First-principles data

Compound  Space group  System  Functional  Remark  Result
B2 NiAl  Pm-3m  (110) surface, 4.0 Å film  EAM (force field)  doubtful: this method may have relaxed the cell to another structure than the given one  surface energy σ 1.16 J/m²
SnHf$_{2}$S$_{6}$  -  neutral V$_{Hf}$ defect in a sheet, supercell size: 27 atoms  PBEsol  -  distance between the outermost atomic planes 3.548 angstrom; mean radial displacement of the defect's first coordination shell (positive outward) 0.332 angstrom; largest displacement of a host atom 1.188 angstrom
tetragonal ScLaSi  I4/mmm  (100) facet, 4.3-Å-thick slab  WC  -  E$_{vac}$ − E$_{F}$ 1.80 eV
Al$_{3}$Li  -  film with its surfaces parallel to the (111) planes, ~12 Å thick  PBEsol  doubtful  density of states within about 0.2 eV of the Fermi energy 0.403 states/eV per atom